Within HSE, rhombohedral RbSrCl3 [R-3, No. 148] is found to have a density of 2.513 g/cm³, a mean distance to the nearest neighbour of 2.970 Å, a lattice constant a of 7.702 Å, a lattice constant c of 21.57 Å and a mean distance from the Sr site to its 6 nearest neighbours of 2.912 Å. tetragonal TaCo4Al5 [P4/mmm, No. 123] (+1% biaxial strain in (001), no Poisson relaxation) was studied in AM05, where its density of states within about 0.2 eV of the Fermi level equals 0.527 states/eV per atom. Within r²SCAN, antiperovskite Co3CuN is found to have a formation energy of 0.03 eV per atom. Within rev-vdW-DF2, orthorhombic CrFBr2 [Immm, No. 71] is found to have a magnetic moment of 0.75 μB per atom. orthorhombic YSc3In2N6 [Amm2, No. 38] (under biaxial strain of -3.6% in the (001) plane) was studied in r²SCAN, where its lattice constant a equals 4.478 Å, its lattice constant b equals 4.478 Å, its lattice constant c equals 14.39 Å, its density equals 6.185 g/cm³, its mean distance to the nearest neighbour equals 2.234 Å and its shortest distance from In to its first shell of neighbours equals 2.239 Å. rhombohedral SrMgPt4Sn2 [R-3m, No. 166] (uniaxially strained by +1% along [0001]) was studied in r²SCAN, where its volume equals 20.3 Å³ per atom. tetragonal Sn2HgSeTe2 [I4/mmm, No. 139] was studied in GGA-PBEsol, where its lowest optical phonon at the zone centre (negative if imaginary) equals -26.31 cm⁻¹. Within PBEsol+D3(BJ), monoclinic C3H2F6O4S2 [P2_1, No. 4] (at 1 gigapascals) (remark: doubtful) is found to have an electron effective mass of 4.73 electron masses. hexagonal ZnAuSb [P6_3mc, No. 186] (under biaxial strain of +3% in the (0001) plane) was studied in HSE, where its theoretical band gap equals 0.00 eV. Al5P4As [R-3m] was studied in r²SCAN, where its density equals 3.360 g/cm³, its mean distance to the nearest neighbour equals 2.519 Å, its lattice constant a equals 3.589 Å, its lattice constant c equals 44.37 Å and its mean distance from the Al site to its 6 nearest neighbours equals 2.547 Å. trigonal CsRbMgCrH6 [P3m1, No. 156] (FM ordering) was studied in HSE, where its theoretical band gap equals 2.07 eV. trigonal ZrTaSTe3 [P3m1, No. 156] was studied in LDA (remark: doubtful: it includes the strain energy of another functional's geometry), where its formation energy equals -0.74 eV per atom. LuIn2BiTe4 [P2/m] was studied in r²SCAN, where its formation energy equals -0.67 eV per atom. triclinic Pd6CuAuIn2 [P-1, No. 2] (+1.6% biaxial strain in (001), no Poisson relaxation) was studied in HSEsol+SOC, where its theoretical band gap equals 0.00 eV. Mg2SnSiAs4 [I-4] (+2% biaxial strain in the (100) plane) was studied in r²SCAN, where its electron effective mass equals 0.12 electron masses. cubic PdTe [Fm-3m, No. 225] (under biaxial strain of +1% in the (001) plane) was studied in PET-OMat-S (machine-learned potential), where its lowest optical phonon at the zone centre (negative if imaginary) equals 114.6 cm⁻¹. Within GGA-PBEsol, monoclinic Sr2LuNbO6 [C2/m, No. 12] is found to have a lowest optical phonon at the zone centre (negative if imaginary) of 70.88 cm⁻¹, a mean electronic relative permittivity of 4.777 and a long-wavelength refractive index (mean over directions) of 2.186. tetragonal Zr5Al3 [I4/mcm, No. 140] was studied in GGA-PBEsol (remark: doubtful: the average over energy may be far from the value at the Fermi level itself, and can even change the other way), where its density of states within about 0.4 eV of the Fermi level equals 1.095 states/eV per atom. Within HSE, tetragonal FrRb2NbTe4 [I-42m, No. 121] is found to have a formation energy of -0.90 eV per atom. Within MS-B86bl, hexagonal FeCd2Al3Ga3 [P-62m, No. 189] is found to have a magnetic moment of 0.13 μB per atom. Within LDA, cubic KAlHfTiO6 [F-43m, No. 216] is found to have a theoretical band gap of 0.00 eV. Experiment gives C (diamond) a bulk modulus of 443 GPa (isothermal). Within r²SCAN, hexagonal diamond (C) is found to have a bulk modulus of 451 GPa. Within r²SCAN, rhombohedral Cu2Ge3Se5 [R-3m, No. 166] is found to have a density of 6.348 g/cm³, a mean distance to the nearest neighbour of 2.657 Å, a lattice constant a of 3.802 Å, a lattice constant c of 46.38 Å and a mean distance from the Cu site to its 6 nearest neighbours of 2.616 Å. Within r²SCAN, monoclinic AgCu2Ru5 [Cm, No. 8] is found to have a mean distance from the Ru site to its first shell of neighbours of 2.704 Å.